| formula | space group | system | functional | result |
|---|---|---|---|---|
| TaNbWAg3 | Pm | - | HSE12 | DOS within ~0.2 eV of EF 0.622 states/eV per atom |
| tetragonal Mo5 V3 | P4/mmm | at 4 GPa | PBEsol | wavenumber of the lowest-lying optical phonon at the Brillouin zone centre (negative if imaginary) 71.90 cm⁻¹ |